Computed values

Formula & Case & Theory & Remark & Result \\
\hline
elementary step IrH(CO)* + * → Ir(CO)* + H* on Ir(111) & - & optB88-vdW//rev-vdW-DF2 & the same calculation in rev-vdW-DF2 missed its lab check & activation barrier from the adsorbed reactant 0.31 eV \\
the reaction CH2CHCHNC* → CH2CHCH* + CN* on Ni-terminated δ-Ni2Si(100) (axes b < a < c) & - & rev-vdW-DF2 & this method missed its lab check & activation barrier from the adsorbed reactant 1.08 eV \\
surface decomposition of CH3CH2C* to CH3CHC* + H* on the Si termination of TiSi2(111) in the C54 phase & - & RPBE//rev-vdW-DF2 & - & activation barrier from the adsorbed reactant 0.69 eV \\
AlCl3F(a) → AlCl2F(a) + Cl(a) on RhAl(110)-Al/Rh & - & optB88-vdW//rev-vdW-DF2 & the same calculation in rev-vdW-DF2 missed its lab check & activation barrier from the adsorbed reactant 0.52 eV \\
reaction MoHCp2* → MoCp2* + H* on Si-terminated tetragonal MoSi2(112) & - & optB88-vdW//rev-vdW-DF2 & the same calculation in rev-vdW-DF2 missed its lab check & activation barrier from the adsorbed reactant 0.36 eV \\
elementary step CH3NH* + * → CH2NH* + H* on Rh(111) & - & r²SCAN+rVV10//rev-vdW-DF2 & the same calculation in rev-vdW-DF2 missed its lab check; the slab's lower magnetic state isn't used & activation barrier from the adsorbed reactant 0.55 eV \\
elementary step CH3CH2OH* + * → CH2CH2OH* + H* on Cu(111) & - & rev-vdW-DF2 & this method missed its lab check & activation barrier from the adsorbed reactant 1.45 eV; energy of the transition state relative to the gas-phase reactant 0.96 eV \\
elementary step OBO* + * → BO* + O* on Mo(110) & - & optB88-vdW//rev-vdW-DF2 & the same calculation in rev-vdW-DF2 missed its lab check & activation barrier from the adsorbed reactant 0.57 eV \\
surface reaction C5H5* → cyclo[CCHCHCHCH]* + H* over W(110) & - & optB88-vdW//rev-vdW-DF2 & the same calculation in rev-vdW-DF2 missed its lab check & activation barrier from the adsorbed reactant 0.95 eV \\
CO2* -> CO* + O* on PtSi(011) with Si termination, in the b < a < c setting & - & optB88-vdW//rev-vdW-DF2 & the same calculation in rev-vdW-DF2 missed its lab check & activation barrier from the adsorbed reactant 0.29 eV; energy of the transition state relative to the gas-phase reactant -0.23 eV \\
CH3CH(CH3)CH3* → CH3C(CH3)CH3* + H* on the N-terminated ε-TaN(10-11) surface & - & rev-vdW-DF2 & this method missed its lab check & activation barrier from the adsorbed reactant 0.52 eV; energy of the transition state relative to the gas-phase reactant -0.17 eV \\
dissociation of SiBrCl* into SiCl* and Br* on the Si-terminated HfSi(210) surface (lattice parameters b < c < a) & - & rev-vdW-DF2 & this method missed its lab check & activation barrier from the adsorbed reactant 0.10 eV \\
CH3N(CH3)CH2CH2NCH3(a) → CH3N(CH3)CH2CH2NCH2(a) + H(a) on NiSi(111)-Ni/Si & - & RPBE//rev-vdW-DF2 & - & activation barrier from the adsorbed reactant 0.94 eV \\
Al(C2H5)F(a) → AlF(a) + C2H5(a) at the Al-terminated Al3Ta(110) surface & - & optB88-vdW//rev-vdW-DF2 & the same calculation in rev-vdW-DF2 missed its lab check; the saddle has no imaginary mode on a rigid slab; the saddle is mainly another motion than the bond's breaking & activation barrier from the adsorbed reactant 0.99 eV \\
reaction Sc(CH3NCH2)(N(CH3)2)* → Sc(N(CH3)2)* + CH3NCH2* on Al/Sc-terminated Al3Sc(111) & - & optB88-vdW//rev-vdW-DF2 & the same calculation in rev-vdW-DF2 missed its lab check & activation barrier from the adsorbed reactant 1.00 eV \\
bond scission in HCHO* yielding CH2* + O* on Si-terminated CoSi2(111) after adsorption of an additional 16.1 Si atoms nm⁻² & 1.12 nm² cell & RPBE//rev-vdW-DF2 & - & activation barrier from the adsorbed reactant 1.16 eV; reverse activation barrier from the separately adsorbed products 0.75 eV; energy of the transition state relative to the gas-phase reactant 0.27 eV; energy of the transition state less that on the clean surface, both relative to the gas 0.26 eV \\
bond scission in CHNH* to give CH* and NH* on ZrSi2(021) with Si termination (axis convention c < a < b) & - & r²SCAN+rVV10//rev-vdW-DF2 & the same calculation in rev-vdW-DF2 missed its lab check & activation barrier from the adsorbed reactant 0.86 eV \\
decomposition step of surface-bound cyclic CH2CH2CH2CHCH to cyclic CH2CH2CHCHCH plus adsorbed H on Ni(111) & - & rev-vdW-DF2 & this method missed its lab check & activation barrier from the adsorbed reactant 0.37 eV; energy of the transition state relative to the gas-phase reactant -0.76 eV \\
CH3CH2OH* dissociation to CH3CHOH* and H* on the Ru(0001) surface with 1.9 preadsorbed EtCp ligands per nm² & 1.59 nm² cell & RPBE//rev-vdW-DF2 & the reactant is unbound in this method, so this means little & activation barrier from the adsorbed reactant 1.18 eV \\
cleavage of chlorine from surface-bound MoO2Cl, with MoO2 and Cl both staying adsorbed, on Mo5Si3(110) terminated by silicon & - & rev-vdW-DF2 & this method missed its lab check; the saddle is mainly another motion than the bond's breaking & activation barrier from the adsorbed reactant 0.70 eV \\
reaction CCHCHC* → CHCHC* + C* on Al-terminated θ-CuAl2(001) & - & optB88-vdW//rev-vdW-DF2 & the same calculation in rev-vdW-DF2 missed its lab check & activation barrier from the adsorbed reactant 1.17 eV \\
Co(CH2CHCH2)(CO)* → Co(CO)* + CH2CHCH2* on Co(0001) & - & r²SCAN+rVV10//rev-vdW-DF2 & the same calculation in rev-vdW-DF2 missed its lab check; DFT didn't follow the whole path & activation barrier from the adsorbed reactant 0.85 eV \\
dissociation step HI(a) → H(a) + I(a) on CsCl-type RuSi(110) terminated by both Ru and Si & - & r²SCAN+rVV10//rev-vdW-DF2 & the same calculation in rev-vdW-DF2 missed its lab check; the saddle is mainly another motion than the bond's breaking & activation barrier from the adsorbed reactant 0.06 eV; energy of the transition state relative to the gas-phase reactant -0.59 eV \\
reaction Me-amd* → CH3NC(CH3)NCH2* + H* on Co/Si-terminated CoSi(100) & Me-amd: N,N'-dimethylacetamidinate & RPBE//rev-vdW-DF2 & - & activation barrier from the adsorbed reactant 0.87 eV \\
TiBr2(a) → TiBr(a) + Br(a) on TiN(100)-N/Ti & - & RPBE//rev-vdW-DF2 & - & activation barrier from the adsorbed reactant 1.35 eV \\
reaction SiCl2N(C(CH3)(NCH3))(CH3)* → SiClN(C(CH3)(NCH3))(CH3)* + Cl* on Sc/Si-terminated ScSi(010) (axes c < a < b) & - & RPBE//rev-vdW-DF2 & - & activation barrier from the adsorbed reactant 0.17 eV \\
SiFI* -> SiI* + F* on IrSi(011) with Si termination, in the b < a < c setting & - & rev-vdW-DF2 & this method missed its lab check & activation barrier from the adsorbed reactant 0.53 eV \\
reaction Rh(acac)* → Rh* + acac* on Si-terminated MnP-type RhSi(011) (axes b < a < c) & acac: acetylacetonate & RPBE//rev-vdW-DF2 & the saddle is mainly another motion than the bond's breaking; the top lies below the separated reactants or products & activation barrier from the adsorbed reactant 0.97 eV \\
B2* → 2 B* on Al/Ni-terminated NiAl(110) & - & r²SCAN+rVV10//rev-vdW-DF2 & the same calculation in rev-vdW-DF2 missed its lab check; the surface itself rearranges; the saddle has no imaginary mode on a rigid slab & activation barrier from the adsorbed reactant 1.17 eV \\
reaction HMe-amd* → Me-amd* + H* on Al-terminated RuAl(100) & HMe-amd: N,N'-dimethylacetamidine, Me-amd: N,N'-dimethylacetamidinate & optB88-vdW//rev-vdW-DF2 & the same calculation in rev-vdW-DF2 missed its lab check & activation barrier from the adsorbed reactant 0.99 eV; energy of the transition state relative to the gas-phase reactant -1.11 eV \\
Ni(CH3N(CH3)CH2C(CH3)O)* → Ni* + CH3N(CH3)CH2C(CH3)O* on the Si-terminated NiSi2(111) surface & - & r²SCAN+rVV10//rev-vdW-DF2 & the same calculation in rev-vdW-DF2 missed its lab check; the surface itself rearranges; an earlier saddle may be higher & activation barrier from the adsorbed reactant 0.68 eV \\